{"compound": "amorphous form of InGaZnO4", "system": "12 O atoms (those within 4 Å of the defect) at interstitial H (charge -1; as H on metal; nearest metals Zn at 1.8 Å, In at 2.0 Å, Ga at 2.8 Å, Ga at 3.1 Å and In at 3.2 Å)", "method": "DFT (r2SCAN)", "remark": "not checked against measurements; a learned potential made the glass; usually not the lowest form at this charge; without the cell's charged background, about 0.2 eV higher per unit of positive charge", "initial-state ⟨E_B(defect) − E_B(no defect)⟩ for the O 1s level of the same atoms [eV]": 0.19}